Simulation summary

With rVV10, we obtain for PbPtHfO4 in I4mm, #107 a formation enthalpy of -1.6 eV per atom.
Calculations on Ga3RuC4 in Immm, #71 with GGA-PBEsol yield a formation enthalpy of 0.8 eV per atom.
With GGA-PBEsol, we obtain for Pb2CuO3 in Immm, #71 a formation enthalpy of -1.0 eV per atom.
Calculations on TiTaRu2 in P4/mmm with AM05 yield a formation enthalpy of -0.5 eV per atom.
With GGA-PBE, we obtain for In8Te2Se3S3 in P3m1, #156 (remark: doubtful: it includes the strain energy of another functional's geometry) a formation enthalpy of -0.4 eV per atom.
With GGA-PBE, we obtain for RbAlSiO4 in P6_3, #173 a formation enthalpy of -2.8 eV per atom.
Calculations on RbLiCoO2 in Cccm, #66 with PBE+U yield a formation enthalpy of -1.5 eV per atom.
Calculations on Cs2Ni3SnF12 in R-3m, #166 with PBE+U yield a formation enthalpy of -2.7 eV per atom.
With GGA-PBEsol, we obtain for VTeF2 in P4/mmm, #123 (remark: not the ground state) a formation enthalpy of -1.8 eV per atom.
Calculations on Sc3Zr2Co in P6_3/mmc, #194 with GGA-PBE yield a formation enthalpy of 0.0 eV per atom.
Calculations on Ta2AgCu3 in P3m1, #156 with SevenNet-0 (machine-learned potential) yield a formation enthalpy of 0.2 eV per atom.
With MACE-MPA-0 (machine-learned potential), we obtain for Ti3V3Al2C4 in P3m1, #156 a formation enthalpy of -0.7 eV per atom.
Calculations on HfSnS2Se2 in P2/m, #10 with DFT-LDA (remark: doubtful: it includes the strain energy of another functional's geometry) yield a formation enthalpy of -0.9 eV per atom.
With GGA-PBEsol, we obtain for SiC (silicon carbide) in C2/c, #15 (remark: doubtful: the cells may differ in a second way, such as a distortion that only some of them made, so their differences needn't come from the stated change) a formation enthalpy of 0.5 eV per atom. In the lab, SiC (3C, F-43m) shows a formation enthalpy of -62.7 kJ/mol (298 K).
With MACE-MPA-0 (machine-learned potential), we obtain for ScTiIr6B in F-43m, #216 a formation enthalpy of -0.7 eV per atom.
Calculations on PtPdTe2Se2 in Pm with r²SCAN (remark: doubtful: it includes the strain energy of another functional's geometry) yield a formation enthalpy of -0.4 eV per atom.